Calculated properties

At the r²SCAN+U level, Mg5Ni2O8 (I4/mmm) shows a computed bandgap energy of 0.0 eV.

At the DFT (r2SCAN) level, the (31-1) facet of W2Al4Si (P2/m) shows a surface energy per unit area of 2.0 J/m².

At the r²SCAN+rVV10 level, ZnB4Sb3 (P1) shows an atomic volume of 18 Å³ per atom.

According to r²SCAN+U, FeMoF6 (P2/c) has a net magnetization of 0.0 Bohr magnetons per atom.